DFT results

Cl2GdI [#12]; r2SCAN+rVV10; average gadolinium spin moment with its induced spin polarisation included 7 Bohr magnetons